According to hybrid DFT (HSE06), S2Se4Sn3 (P-3m1) (P-3m1 order with 33% unlike pairs) has a calculated Eg (direct) of 1.626 eV. According to HSE06@PBE, ordered Ge1.5Si1.5N4 (R3) (-3.6% uniaxial strain along [0001], other dimensions held) has a calculated Eg (direct) of 4.871 eV. According to DFT (r2SCAN), GeSiO4 (Cmmm) (on the lattice of SnSiO4) has a calculated Eg (direct) of 1.751 eV. According to DFT (r2SCAN), Sn2ZrTiO6 (Pmm2) has a calculated Eg (direct) of 1.821 eV. At the hybrid DFT (HSE06) level, the indium aluminum oxide InAlO3 (R-3c) shows a calculated Eg (direct) of 3.595 eV. At the DFT (PBE) level, the magnesium cadmium zinc oxide Mg3CdZn2O6 (Cm) shows a calculated Eg (direct) of 1.373 eV. At the LAK level, Al5PAs4 (I-4m2) (on the lattice of Ga5PAs4) shows a calculated Eg (direct) of 2.307 eV. According to PBE+D3(BJ), F2K4Se2Sr (P4/mmm) (+2.4% uniaxial strain along [001]) has a calculated Eg (direct) of 1.359 eV.